Simulation summary

PET-MAD (a learned potential) run on Mo Σ5(310) GB + O_i (site 1) + C_i (site 2) + C_Mo (tight site) finished: grain boundary segregation energy per defect = -1.09 eV, grain boundary expansion = 1.23 Å